Calculated properties

With DFT (r2SCAN), we obtain for tetragonal Y<sub>11</sub>In<sub>6</sub>Ge<sub>4</sub> [I4/mmm] an energy of formation of -0.82 eV/atom.